[rVV10] PH4Br (P4/nmm): calculated minimum vertical band gap = 4.081 eV
[SCAN] CaAg5Si (P4/mmm): near-Fermi-level density of states (DOS, window half-width ≈ 0.2 eV) = 0.311 states/eV per atom